{"compound": "clean Cu(111) vs. β-Si3N4(0001) bearing 6.0 OH/nm² and 6.0 NH/nm²", "system": "initial uptake of HfCl4 after the inhibitor (dimethylamino)trimethylsilane (100 Pa; a layer with a one-molecule gap in each cell wherever it stays), precursor at 10 Pa", "method": "transition-state theory on r²SCAN+rVV10 (no better than guessing on published processes)", "remark": "this method missed its lab check on sticking probabilities; first steps on ideal surfaces, not a film's selectivity; the limits are for a further step that takes 1 s or no time; the slab has a lower form; this approach missed its lab check on selectivity; uptake on hydroxylated Si3N4 is rough", "lower limit of log10 of the uptake rate on Cu(111) over that on hydroxylated Si3N4 (150 °C)": -3.0, "lower limit of log10 of the uptake rate on Cu(111) over that on hydroxylated Si3N4 (250 °C)": -5.5, "lower limit of log10 of the uptake rate on Cu(111) over that on hydroxylated Si3N4 (350 °C)": -7.2, "upper limit of log10 of the uptake rate on Cu(111) over that on hydroxylated Si3N4 (150 °C)": 0.0, "upper limit of log10 of the uptake rate on Cu(111) over that on hydroxylated Si3N4 (250 °C)": 2.3, "upper limit of log10 of the uptake rate on Cu(111) over that on hydroxylated Si3N4 (350 °C)": 2.7}